The etch step *Al + *OH + HF(g) + H2O(g) → *Al-F + H2O(g) + H2O(g) (HF turning OH into H2O, with H2O as the proton's relay) on AlN(10-10) surface with one OH on every surface Al atom and one H on every surface N atom (0.93 nm² cell) was studied in HSE06-D3(BJ)//r2SCAN+rVV10 (remark: the surface is metastable, as it has a lower form), where its lowest unoccupied energy level of the slab relative to vacuum after the reaction step and removal of any gaseous product equals -1.91 eV.

The etch step (*N)TiF3 + HCl(g) → *NH + TiClF3(g) (HCl breaking the last Ti-N back bond; once the site has reacted with 2 HF; Ti in place of the reacting Si atom; the site also has a dative bond to *NH; the site also has a dative bond to *NH2) on β-Si3N4(0001) with 6.0 NH2 and 6.0 NH per nm² (1.50 nm² cell) was studied in HSE06-D3(BJ)//r2SCAN+rVV10 (remark: the reference surface relaxed to a lower form), where its lowest unoccupied energy level of the slab relative to vacuum after the reaction step and removal of any gaseous product equals -0.73 eV.

Within HSE06-D3(BJ)//r2SCAN+rVV10, the reaction O-H* + Zr(OtBu)4 → O-Zr(OtBu)3* + tBuOH (first ligand exchange) on hydroxylated monoclinic-phase ZrO₂(-111) at 4.5 bridging OH per nm² (1.33 nm² cell) is found to have a slab LUMO energy relative to vacuum after the reaction step (any gaseous product removed) of -0.92 eV.

The etch step (*Ge)2(*SiH)Ge(OH) + H2O(g) + H2O(g) → (*Ge)(*SiH)Ge(OH)2 + *GeH + H2O(g) (H2O breaking the Ge-Ge back bond, with a second H2O as the proton's relay) on H/Si₀.₅Ge₀.₅(100)-(2×1) at a coverage of one H on each dimer atom (1.22 nm² cell) was studied in r2SCAN+rVV10 (remark: its k-points omit Γ, so the gap may be too wide; one random arrangement of the alloy), where its lowest unoccupied energy level of the slab relative to vacuum after the reaction step and removal of any gaseous product equals -3.29 eV.

The reaction CH3* + H* → CH4(g) (recombinative desorption) at two bonded surface atoms (Ga-CH3 and P-H) on GaP(110), otherwise clean (1.25 nm² cell) was studied in r2SCAN+rVV10 (remark: its k-points omit Γ, so the gap may be too wide), where its slab LUMO energy relative to vacuum after the reaction step (any gaseous product removed) equals -3.92 eV.

The reaction O-Zr(C5H5)(NMe2)2* + H2O2 → O-Zr(C5H5)(NMe2)(OOH)* + HNMe2 (co-reactant's ligand exchange; following O-H* + ZrCp(NMe2)3 → O-Zr(C5H5)(NMe2)2* + HNMe2; the grafted Zr is bonded to one O of the surface) on (101) face of α-cristobalite (SiO₂) bearing 4.9 single silanols (≡Si–OH) per square nanometre (1.63 nm² cell) was studied in HSE06-D3(BJ)//r2SCAN+rVV10, where its slab LUMO energy relative to vacuum after the reaction step (any gaseous product removed) equals -1.23 eV.

The etch step (*Ge)GeCl3 + HCl(g) → *GeH + GeCl4(g) (HCl breaking the last Ge-Ge back bond) on H-terminated Ge(111) (one H per surface Ge atom) (1.25 nm² cell) was studied in r2SCAN+rVV10 (remark: its k-points omit Γ, so the gap may be too wide), where its lowest unoccupied energy level of the slab relative to vacuum after the reaction step and removal of any gaseous product equals -3.20 eV.